First-principles data

We ran r2SCAN on In7Te (space group Fm-3m) (-0.8% uniaxial strain along [111]) (remark: doubtful: the k-mesh, or the interpolation on it, may be too coarse) and found that its cell volume per atom is 27.7 Å^3/atom.
We ran MACE-MPA-0 (machine-learned potential) on Ta2CrFeRu2 (space group C2/m) (+3% strain applied along the [100] axis) and found that its cell volume per atom is 14.7 Å^3/atom.